crystal & space group & system & method & remark & result \\
\hline
monoclinic HfO2 & P21/c & C on O's site, charge +1, spin 1/2, on the O site with 3 Hf at a mean 2.08 Å, about C1 symmetry, nucleus: Hf with 6 O at 2.07 to 2.25 Å and 1 C at 2.20 Å, 2.2 Å from the atom with the most spin & DD-PBE0 on HSE06 geometries & - & net spin on the atom (in its Voronoi cell) 0.017 electrons \\
silicon & - & complex of an interstitial Fe atom and B on a lattice site, charge +1, spin 2, about Cs symmetry, nucleus: Si with 1 B at 2.10 Å and 3 Si at 2.39 Å, 4.27 Å from the atom with the most spin & HSE06 & - & net spin on the atom (in its Voronoi cell) 0.025 electrons; net s spin on the atom (in its PAW sphere) 0.004 electrons; net p spin on the atom (in its PAW sphere) 0.010 electrons; net d spin on the atom (in its PAW sphere) 0.002 electrons \\
4H-SiC & P63mc & N on C's site next to interstitial F, 4H polytype, charge +1, spin 1/2, on the quasi-cubic site of C, about Cs symmetry, nucleus: F with 2 Si at 1.63 to 2.00 Å, part of the defect, 1.95 Å from the atom with the most spin & HSE06 & this charge is never the stable one & net spin on the atom (in its Voronoi cell) 0.082 electrons; net s spin on the atom (in its PAW sphere) 0.006 electrons; net p spin on the atom (in its PAW sphere) 0.071 electrons \\